Calculated properties

According to r²SCAN, Hf2Sc2KN5 [R-3m] has a volumetric mass density of 7.19 g/cm3, an energy relative to competing phases of -3 meV per atom and a cohesive energy E_c of 6.40 eV/atom.
According to r2SCAN+rVV10, pyrite-type CdS2 (201) [Pa-3] has an E_surf of 0.65 J m-2.
At the r2SCANh level, WZnN2 [P6_3/mmc] shows a computed smallest direct band-gap energy E_g,dir of 2.38 eV, a computed SOC-corrected band gap of 0.99 eV, a volumetric mass density of 11.80 g/cm3 and an energy relative to competing phases of 14 meV per atom.
According to r²SCAN, Sr5O4Te [I-4] has a volumetric mass density of 4.78 g/cm3 and a cohesive energy E_c of 4.89 eV/atom.